DFT results

Q: What does PBEsol give for Mn<sub>2</sub>TeSe [P3m1] (spin-polarized, FM) (remark: doubtful)?
A: The electronic density of states near the Fermi level (within about 0.4 eV) is 0.477 states/eV per atom and the spin polarization around the Fermi energy is -36.48 %.

Task: estimate the PBE result for titanium vanadium silicide (Ti<sub>3</sub>V<sub>2</sub>Si<sub>3</sub>) [P6<sub>3</sub>/mcm].
Answer: electronic density of states near the Fermi level (within about 0.4 eV) 0.677 states/eV per atom

Q: What does LAK give for chromium osmium oxide (CrOsO<sub>6</sub>) [P4/mbm]?
A: The electronic density of states near the Fermi level (within about 0.4 eV) is 0.428 states/eV per atom.

Q: What does PBE+D3(BJ) give for Nb2S3Se [P-3m1] (P-3m1 order with 5% unlike pairs) (remark: doubtful)?
A: The electronic density of states near the Fermi level (within about 0.4 eV) is 0.682 states/eV per atom.